Calculated properties

formula, system, method, remark, result
adsorbed SiF₄ on a bare monoclinic HfO₂ (001) surface, 0.95 intact molecules per nm², RPBE-D3//r2SCAN+rVV10, "not checked against measurements; the surface is metastable, as it has a lower form; at best metastable, as a reacted form is lower in r2SCAN+rVV10; a bond of the surface opens", E_ads (negative for stable adsorption) -1.48 eV
cubic In₂O₃, "interstitial F atom complexed with a Ga atom occupying an In lattice site, lowest formation energy configuration for each q", hybrid DFT (HSE06), not checked against measurements, "formation energy change ΔE_form at the VBM for defect charge -1 and a -1.5% hydrostatic change in cell volume -26 meV; formation energy change ΔE_form at the VBM for defect charge -1 and a +1.5% hydrostatic change in cell volume 21 meV; ΔEf at -2% biaxial strain in the (001) plane, lowest-energy defect orientation, q = -1, EF = E_VBM -54 meV; ΔEf at +2% biaxial strain in the (001) plane, lowest-energy defect orientation, q = -1, EF = E_VBM 17 meV; change in defect formation energy at -1% strain under uniaxial stress along [110] for charge state -1, most favorable orientation, Fermi level at the VBM -43 meV; change in defect formation energy at +1% strain under uniaxial stress along [110] for charge state -1, most favorable orientation, Fermi level at the VBM -33 meV"